Computed values

We ran DFT (PBEsol) on Pd₅AuAgIn₅ in No. 8 (+0.5% biaxial strain in the (100) plane) and found that its density of states within about 0.4 eV of the Fermi level is 0.386 states/eV per atom, its energy relative to the unstrained cell is 0.515 meV/atom and its mean in-plane stress, positive in tension is 0.925 GPa.
When Pd₉Ni₂Au in No. 123 (at 6 GPa) is calculated with r2SCAN meta-GGA, the density of states within about 0.4 eV of the Fermi level is 1.165 states/eV per atom, the spin polarisation near the Fermi level is -47.32 % and the largest spin moment on one atom is 1.022 μB.
When RuRh₂In₃ in No. 139 (+0.75% biaxial strain in the (001) plane) is calculated with TM, the density of states within about 0.4 eV of the Fermi level is 0.335 states/eV per atom.
We ran r2SCAN meta-GGA on BaSrZn₆In in No. 164 (P-3m1 order with 0% unlike pairs) and found that its density of states within about 0.4 eV of the Fermi level is 0.446 states/eV per atom and its energy relative to the P3m1 order is -5.198 meV/atom.